Fe3CoNi6 (P21/m), (010) surface, 4.0 Å film; PET-OMat-S (machine-learned potential); γ$_{surf}$: 2.03 J m⁻²
LaLuCu2O5 (Cm); MACE-MPA-0 (machine-learned potential); compression modulus: 121 GPa
Bi2O2ClBr (P4mm); r2SCAN+D3(BJ); average electron effective mass: 0.37 m0
Ta-Ag compound TaAg (Pm$\bar{3}$m, cubic); PET-OMat-S (machine-learned potential); enthalpy of mixing ΔH$_{mix}$ with respect to pure Im$\bar{3}$m tantalum and Im$\bar{3}$m silver: 600.6 meV per atom
Sr-Rh-Ga compound SrRh$_2$Ga$_2$ (I4/mmm, tetragonal), (100) surface plane, film thickness 8.6 Å; r2SCAN; γ$_{surf}$: 1.43 J m⁻²
CdTiO$_3$ (cadmium titanium oxide) (Pmc2$_1$, orthorhombic), indium at the titanium position, 1 out of 8; HSE06; calculated widest band gap in the vicinity of the Fermi level: 3.574 eV; calculated highest occupied to lowest unoccupied eigenvalue gap: 0.277 eV; total magnetic moment per cell: 1 μ_B; maximum atom-resolved spin moment: 0.402 μ_B; vs experimental value: undoped CdTiO3 (phase not stated): band gap 2.8 eV
Hf2TiWNi2Si6 (Cm); PET-OMat-S (machine-learned potential); mean atomic volume: 15.0 A^3/atom
In6AlP6Sb (R3m), neutral In vacancy (site 3 of 6), 42-atom cell; r2SCAN (remark: doubtful: the moment doesn't fit the electron count, so bands are partly filled on this k-mesh); total magnetic moment per cell: 0.556 μ_B; maximum atom-resolved spin moment: 0.054 μ_B